Task: estimate the ωB97X-D3(BJ) result for the product complex for the gas-phase ligand-exchange reaction Mo(CH3)Cl4 + Al(CH3)3 → Mo(CH3)2Cl3 + Al(CH3)2Cl (spin multiplicity 2).
Answer: relative entropy at 298 K and 1 bar (vs. separated reactants) -202.3 J/(mol K), internuclear distance R(Cl–Al) of the additional bond between the two reactant fragments 2.30 angstrom, Cl-Al Mayer bond order (extra bond between the reactants) 0.59, Hirshfeld group charge Q of the atoms originating from the first reactant 0.04 e and fragment spin population of reactant 1 0.99

Q: What does LAK ΔSCF on r2SCAN geometries give for an In atom (neighbours O at 2.07, 2.13, 2.15, 2.17 and 2.17 Å; nearest metal Ga at 3.08 Å; 3.81 Å from the defect) at interstitial H (charge +1; as a hydroxyl; nearest metals Zn at 2.6 Å, In at 2.6 Å, In at 2.7 Å, Zn at 2.9 Å and Ga at 3.2 Å) in amorphous InGaZnO4 (cooled at 270 K/ps) (remark: not checked against measurements; a learned potential made the glass; includes a lasting rearrangement of the glass; without the cell's charged background, about 0.2 eV higher per unit of positive charge)?
A: The In 3d BE shift vs. mean In BE of the defect-free film is 0.36 eV.

Task: estimate the r2SCAN meta-GGA result for Al substituting for Cu at the Σ5 (310)[001] symmetric tilt grain boundary in fcc Cu (one Al atom per 0.20 nm² of boundary, pulled along its normal at 0 K with the lateral lattice held, 40-site bicrystal 3.6 Å across at its narrowest with boundaries 12 Å apart, strain counted from the clean bicrystal's length).
Answer: distance between the Al-Cu neighbours that the load stretches most (at the highest stress) 4.30 Å, radius of the largest void, to the nearest nucleus, at the highest stress 2.3 angstrom and maximum relative lateral slip of neighbor atoms at the stress maximum 0.7 angstrom

Q: What does DD-r2SCAN give for Cu on Al's site in α-Al2O3 (space group R-3c) (net spin 1 μB at charge +1 and 2 μB at charge 0) (remark: such values missed their lab check)?
A: The energy released on relaxing charge state +1 from the equilibrium geometry of charge state 0 to its own is 1.16 eV, the mean number of phonons emitted (Huang–Rhys factor) on relaxing in charge state +1 from the charge 0 geometry is 19, the effective phonon energy ħΩ in charge state +1, along the +1/0 configuration coordinate is 50 meV, the energy released on relaxing charge state 0 from the equilibrium geometry of charge state +1 to its own is 1.56 eV, the mean number of phonons emitted (Huang–Rhys factor) on relaxing in charge state 0 from the charge +1 geometry is 24 and the effective phonon energy ħΩ in charge state 0, along the +1/0 configuration coordinate is 57 meV.

Q: What does HSE06 (partly with r2SCAN force constants) + T-matrix give for C at the Al position in wurtzite AlN (charge state +1) (remark: not checked against measurements; the defect's scattering is probably a little low; a charged defect's resonance can depend on the cell's size)?
A: The first (lowest) phonon-scattering resonance frequency, from phase shifts, whether sharp or broad is 9.7 THz.

Q: What does r2SCAN+rVV10 give for the reaction Y-O-H* + Sn(NMe2)4 → Y-O-Sn(NMe2)3* + HNMe2 (next cycle's ligand exchange; following O-H* + YCp3 → O-Y(C5H5)2* + CpH and then O-Y(C5H5)2* + H2O → O-Y(C5H5)(OH)* + CpH and then O-Y(C5H5)(OH)* + H2O → O-Y(OH)2* + CpH; the grafted Y is bonded to three O and one OH of the surface) on (101) face of α-cristobalite (SiO2) bearing 4.9 single silanols (≡Si–OH) per square nanometre (cell area 1.63 nm²) (remark: a surface group had already gained or lost an atom, unlike in the equation; the starting fragment isn't quite the equation's)?
A: The zero-point correction to the barrier height measured from the adsorbed reactants is -0.09 eV, the ΔE_ZPE of the TS, referenced to infinitely separated reactants is -0.04 eV, the zero-point energy correction to the adsorption energy before reaction is 0.05 eV and the ΔZPE (separated reactants → separated products) is 0.08 eV.

Task: estimate the r2SCAN meta-GGA result for Cd migration by the vacancy mechanism in ZrB2 (space group P6/mmm) (on Zr's site, paired with a vacancy of Zr).
Answer: Bader atomic charge of cadmium in the transition-state configuration 0.46 e, transition-state cadmium magnetic moment 0 Bohr magnetons, relaxation volume ΔV_rel at the transition state 4.1 Å³, closest Cd-B contact in the saddle-point configuration 2.40 angstrom and closest Cd-Zr contact in the saddle-point configuration 2.72 angstrom

Task: estimate the LAK on r2SCAN geometries result for an In atom (bonded to 5 O; to 6 O without the defect; 2.62 Å from the defect) at an O vacancy holding one H (charge +1; as H on metal; the missing O was bonded to 1 In and 2 Ga; nearest metals Ga at 1.8 Å, Ga at 2.0 Å, In at 2.6 Å, In at 3.3 Å and In at 3.3 Å) in amorphous In-Ga oxide (In:Ga = 2:1) (remark: such values missed their lab check, which had only other elements; a learned potential made the glass).
Answer: C_Q(¹¹⁵In) 161 MHz

Task: estimate the harmonic transition-state theory on rev-vdW-DF2 result for Al(CH3)3* + PtF6* → Al(CH3)3F* + PtF5* on Pt(111) (remark: this method missed its lab check on barriers; a bond is so stretched that an adsorbate may be little more than its pieces; only an estimate, as no saddle converged).
Answer: log10 k_fwd (s⁻¹ per site, unit coverages) at 200 °C 13.0, log10 k_fwd (s⁻¹ per site, unit coverages) at 300 °C 13.1, log10 k_fwd (s⁻¹ per site, unit coverages) at 400 °C 13.1 and log10 of the reverse rate constant in s⁻¹ at 300 °C, per site at unit coverages -3.9

Q: What does r2SCAN+rVV10 give for a heterobilayer of antiparallel GaSe-type AlS stacked on PtS2 in the AbC BaaB configuration (atomic planes listed from the bottom, A/B/C for anions, layers strained to share one in-plane unit cell) (remark: not checked against measurements)?
A: The calculated band-gap energy is 1.69 eV.

Q: What does r2SCAN meta-GGA give for an O atom (bonded to 3 Ga; 3.18 Å from the defect) at interstitial H (charge -1; as a hydroxyl; nearest metals Ga at 2.4 Å, In at 2.6 Å, Ga at 2.6 Å, Ga at 2.9 Å and In at 3.2 Å) in amorphous In-Ga mixed oxide with a molar In-to-Ga ratio of 1:5 (remark: not checked against measurements; a learned potential made the glass; metals trap two of the electrons, and in HSE06 such forms are almost never as stable as charge +1; includes a lasting rearrangement of the glass; without the cell's charged background, about 0.2 eV higher per unit of positive charge; with the core hole its sign may differ)?
A: The O 1s binding energy shift in the initial-state approximation, relative to the O mean in the pristine film is 0.65 eV and the initial-state O 1s core-level binding energy shift relative to the same atom in the defect-free structure is 0.03 eV.

Task: estimate the harmonic transition-state theory on rev-vdW-DF2 result for the decomposition of adsorbed MoI4 to adsorbed MoI3 and adsorbed I on silicon-terminated tetragonal MoSi2(112) with 16.9 extra silicon atoms preadsorbed per square nanometer (supercell area of 1.24 nm²) (remark: this method missed its lab check on clean surfaces' barriers; the layer has a lower arrangement that the search missed; the surface itself rearranges; counts from the reactant's rearranged layer; may be too fast, as any rise to the separated fragments isn't counted).
Answer: base-10 logarithm of the reactive sticking coefficient at 300 °C 0.0

Q: What does ωB97X-D3(BJ) give for gaseous MoO(OH)4?
A: The molecular dipole moment is 3.19 D.

Task: estimate the r2SCAN on HSE06 geometries result for Si on B's site next to a vacancy of N in BN (space group F-43m) (charge +1, spin 1/2, about Cs symmetry, nucleus: N with 3 B at 1.55 to 1.58 Å and 1 Si at 1.81 Å, 2.97 Å from the atom with the most spin, mean of 2 alike).
Answer: ¹⁴N nuclear quadrupole coupling constant -0.84 MHz and integrated spin magnetization in the atom's Voronoi volume 0.023 electrons

Q: What does r2SCAN+rVV10 give for a free-standing HfO2 slab (parent phase: polar orthorhombic Pca21, orientation: (111), cation layers: 5) (polar axis [001], 4 added O (peroxo) per side per 45 Å² cell) (remark: not checked against measurements; the relaxation didn't fully converge; without spin, though a triplet is lower in r2SCAN+rVV10)?
A: The mean bond length of peroxide O bound to 2 cations (at the polarization's negative face) is 2.16 Å, the mean Bader charge of peroxide O bound to 2 cations (at the polarization's negative face) is -0.70 e, the mean bond length of peroxide O bound to 3 cations (at the polarization's negative face) is 2.27 Å and the mean Bader charge of peroxide O bound to 3 cations (at the polarization's negative face) is -0.74 e.

Task: estimate the HISS result for interstitial H near the interface of HfO2/SiO2 on Si(001) (4.8 Å into the amorphous HfO2 from interface 2, the first interface of SiO2 with HfO2, bonded to 1 O at charge +1, bonded to 3 Hf at charge -1, Fermi level at the VBM of Si, against H2 molecules) (remark: one site in one model; the H stays a proton, with its electrons on the stack's own atoms; not checked against measurements).
Answer: E^f (q = 0) 1.84 eV

Task: estimate the ωB97M-V/SMD//B3LYP-D4 result for aqueous acid attack by H3O⁺ on cluster-modeled AlN (Al(OH)2(H2O)-NH2) with hydrolytic Al-N bond rupture (hydrolysis in 1 M etchant with 3 extra explicit solvent waters) (remark: this method missed its lab check; includes the metal's uptake of water; the metal may hold too few waters).
Answer: electronic energy of the entrance-channel complex relative to the separated-reactant asymptote -87.9 kJ mol⁻¹, electronic energy of the transition state relative to the separated reactants (Al-N breaks and H transfer) -36.3 kJ/mol and Eel(product complex) − Eel(separated reactants) -94.6 kJ mol⁻¹

Task: estimate the RPBE//rev-vdW-DF2 result for *SiClI3 → *SiI3 + *Cl on Mo5Si3(110) (Si-terminated) (remark: not checked against measurements).
Answer: reaction energy with each species adsorbed separately -0.11 eV

Q: What does HISS give for Se at a substitutional site paired with Te at a substitutional site in c-Si (M_tot = 0 μ_B at q = +2, M_tot = 1 μ_B at q = +1) (remark: such values missed their lab check)?
A: The vertical emission energy for radiative electron capture at charge state +2 is 0.35 eV, the vertical defect-to-conduction-band transition energy, initial charge +1 is 0.42 eV, the Eem^vert (h⁺ capture, initial q = +1) is 1.00 eV and the vertical excitation energy from the VBM to the defect level, initial charge state +2 is 1.07 eV.

Task: estimate the rev-vdW-DF2 result for the band of the rock of CH2 bonded to C and N (mixed with the rock of CH3 bonded to C; 2 modes per cell) at the reacting site after the step Si-H* + Hf(NEtMe)4 → Si-Hf(NEtMe)3* + HNEtMe on hydrogen-covered (100) face of Si0.5Ge0.5 (2×1 phase, one H bound to each dimer atom) (1.2 nm² surface cell) (remark: not checked against measurements; one random arrangement of the alloy; the product may have lower forms).
Answer: integrated IR absorption intensity per cell, polarised along the surface normal 0.8 km/mol

Task: estimate the ωB97M-V//r2SCAN+rVV10 result for the reaction Hf* + 4 F* + 3 SiCl4(g) → Hf vacancy + HfFCl3(g) + 3 SiFCl3(g) at a top Hf atom (originally bonded to 6 F; already out on the surface, 6.3 Å from its lattice site) on fluorinated (-111) facet of m-HfO2 carrying 18.3 F per square nanometre (rebuilt surface, 1.31 nm² simulation cell) (remark: r2SCAN+rVV10 missed its lab check on which materials etch; the surface has many rebuilt forms, and lower ones may exist; the surface is metastable, as it has a lower form).
Answer: overall energy of reaction per atom etched 1.58 eV

Q: What does r2SCAN+rVV10 give for the reaction CH3* + H* → CH4(g) (recombinative desorption) at the two atoms of one dimer (Si-CH3 and Si-H) on 3C-SiC(001)-2×1, otherwise covered with H (1.52 nm² supercell) (remark: this method missed its lab check on barriers; a higher saddle may lie on the way; other bonds change too)?
A: The activation barrier is 3.57 eV and the reverse barrier from the adsorbed products is 0.92 eV.

Task: estimate the r2SCAN ΔSCF on r2SCAN+rVV10 geometries result for a surface O atom (bonded to H and Ta, and to Al of the adsorbate; 0.8 Å below the adsorbate-free surface's top heavy atom) beside the adsorbed product of the step O-H* + O-AlMeCl* → (O)2AlCl* + CH4 (earlier: AlMe2Cl monomer binds at O-H and loses Me as CH4) on amorphous Ta2O5 with 4.7 OH groups/nm² (adsorbed at an areal density of 0.79/nm²) (remark: its lab check passed, but had no case like this; one small patch, and a learned potential made the glass; the surface is metastable, as it has a lower form; the product may have lower forms).
Answer: binding energy Eb of the oxygen 1s level with respect to the vacuum level of the surface without adsorbates (calibrated to one measured line) 537.66 eV, O 1s core-level shift with respect to the substrate line 2.43 eV, initial-state contribution to the substrate-referenced oxygen 1s binding-energy shift 0.78 eV and final-state relaxation term in BE(O 1s) − BE(substrate O 1s) 1.65 eV

Q: What does LAK on r2SCAN geometries give for 1.4×10²¹ cm⁻³ Zn-doped GaAlAs2 (P-4m2 host, Al-site dopant fraction 12.5%) (chemically ordered alloy, periodic neutral impurities, r2SCAN lattice of the undoped host, spin-orbit coupling neglected) (remark: not checked against measurements)?
A: The height of the valence-band maximum (VBM) above the Fermi energy is 0.257 eV and the CBM position above EF is 1.965 eV.

Task: estimate the PBEsol ΔSCF on r2SCAN+rVV10 geometries result for a Si atom (in Cl3Si; bonded to 3 Cl, and to O of the surface) of the adsorbed product of the step Si2Cl6 → SiCl3* + SiCl3* (SiCl3 = trichlorosilyl) on clean rutile TiO2(110) (adsorbed at an areal density of 0.87/nm²) (remark: its lab check passed, but had no case like this; the product may have lower forms).
Answer: binding energy Eb of the silicon 2p3/2 level with respect to the vacuum level of the surface without adsorbates (calibrated to one measured line) 108.54 eV

Q: What does GGA-PBEsol give for cubic Fe (space group Im-3m) (tensile axis ∥ [110], all other σij = 0)?
A: The Young's modulus E in the linear elastic regime is 291 GPa.

Q: What does r2SCAN+rVV10 give for Ba/Nb co-doped orthorhombic Pbcn ZrO2 with 6.25% Ba and 12.5% Nb on the cation sites (zero stress, one Zr26Nb4Ba2O64 special quasirandom structure (SQS))?
A: The effective coordination number around O is 2.7 and the average length of bonds to O is 2.083 angstrom.

Task: estimate the r2SCAN meta-GGA result for an O atom (bonded to 4 Zn; 2.50 Å from the defect) at an O vacancy with one H 4.0 Å away (charge -1; as H on metal; the missing O was bonded to 4 Zn; the metals nearest to the vacant site are In at 1.9 Å, Zn at 2.0 Å, Zn at 2.0 Å, Zn at 2.0 Å and In at 3.2 Å) in amorphous In-Zn mixed oxide with a molar In-to-Zn ratio of 1:5 (remark: not checked against measurements; a learned potential made the glass; it may ionize in a larger cell; metals trap two of the electrons, and in HSE06 such forms are almost never as stable as charge +1; without the cell's charged background, about 0.2 eV higher per unit of positive charge; with the core hole its sign may differ).
Answer: O 1s binding energy shift in the initial-state approximation, relative to the O mean in the pristine film -0.12 eV and initial-state O 1s core-level binding energy shift relative to the same atom in the defect-free structure 0.07 eV

Task: estimate the ωB97M-V//r2SCAN+rVV10 result for the reaction Ga(NH3)* + NH3(g) → Ga(NH3)2* at a top Ga atom (originally bonded to 5 F) on amorphous GaF3 (1.39 nm² cell) (remark: not checked against measurements; one site of one small amorphous model).
Answer: ΔE_uptake of the ligand -1.82 eV

Q: What does BEEF-vdW on rescaled rev-vdW-DF2 geometries give for inward diffusion of Cl at γ-TiAl(110) terminated by Al (indices of the four-atom cell, 1.5 Cl atoms/nm², from its most stable site up to 2.15 Å deep to that 2.15 to 5 Å deep) (remark: not checked against measurements; metastable, as a structure with a displaced host atom lies lower; a lower minimum on the outer side makes the barrier from there higher; the saddle leads to a state with a displaced host atom)?
A: The overall energy barrier without zero-point correction is 1.90 eV.

Q: What does r2SCAN meta-GGA give for Be at the Ga position paired with an As vacancy defect in zinc-blende AsGa (space group F-43m) (spin magnetic moments of 0 and 1 μB in charge states 0 and -1, respectively, metastable in charge state 0) (remark: one charge is never the lowest (negative U); one vibration describes it poorly; such barriers missed their lab check, and real ones can be far lower)?
A: The classical barrier for electron capture at charge state 0 (configuration-coordinate diagram) is 0.06 eV and the Marcus barrier for electron capture in charge state 0 is 0.05 eV.

Task: estimate the LAK on r2SCAN geometries result for an O atom (bonded to 3 In and 1 Zn; 3.85 Å from the defect) at an O vacancy with one H 3.1 Å away (charge -1; as H on metal; the missing O was bonded to 4 In; the metals nearest to the vacant site are In at 1.7 Å, In at 1.9 Å, In at 2.2 Å, In at 3.1 Å and In at 3.7 Å) in a-InGaZnO (In:Ga:Zn = 10:1:1) (remark: such values missed their lab check; a learned potential made the glass; it may ionize in a larger cell; metals trap two of the electrons, and in HSE06 such forms are almost never as stable as charge +1).
Answer: C_Q(¹⁷O) -2.67 MHz